Simulation summary

## PdCoO₂ delafossite
HISS results
density of states within about 0.2 eV of the Fermi level: 0.068 states/eV per atom